1. potassium fluoroselenite (KSeO2F) (P21/m), uniaxial strain ε = -0.8% along [100]: OFR2 strain energy 0.198 meV/atom, uniaxial stress (tension positive) -0.368 GPa
2. Pb3SnSTe3 (R3m), +1% uniaxial strain along [0001]: AM05 strain energy 0.414 meV/atom, uniaxial stress (tension positive) 0.419 GPa
3. ZnCdAt4 (P2221), sheared by +3.6% between the [010] and [001] axes: r2SCAN strain energy 1.590 meV/atom, τ 0.319 GPa
4. Hf2SnS2Se4 (P3m1), +2% uniaxial strain along [11-20], other dimensions held: r2SCAN+D3(BJ) strain energy 3.816 meV/atom, uniaxial stress (tension positive) 2.434 GPa